DFT results

IrCuZnGa (space group I-4m2), (100) surface, 7.6 Å film by HSE06 (remark: doubtful: it includes the strain energy of another functional's geometry) -> surface energy 1.5 J/m2
(100) YNbSn surface (space group P4/nmm), thickness t = 10.4 Å by HISS (remark: doubtful: it includes the strain energy of another functional's geometry) -> surface energy 1.6 J/m2
(100) SrCu2SiS4 surface (space group I-42m), thickness t = 9.2 Å by PET-OMAD-S (machine-learned potential) -> surface energy 0.4 J/m2
(100) BaPt2Zn2 surface (space group I4/mmm), thickness t = 8.6 Å by AM05 (remark: doubtful: it includes the strain energy of another functional's geometry) -> surface energy 1.2 J/m2
(010) Ag7Zn2Ga2 surface (space group Imm2), thickness t = 5.9 Å by PBEsol -> surface energy 0.9 J/m2
(100) SrMg2PtGa surface (space group I4mm), thickness t = 6.6 Å by PBEsol -> surface energy 0.9 J/m2
(010) Nb3As2P surface (space group Imm2), thickness t = 15.2 Å by GAM (remark: doubtful: it includes the strain energy of another functional's geometry) -> surface energy 2.4 J/m2
WMoRu6 (space group P-3m1), (10-11) surface, 8.3 Å film by PBEsol -> surface energy 3.2 J/m2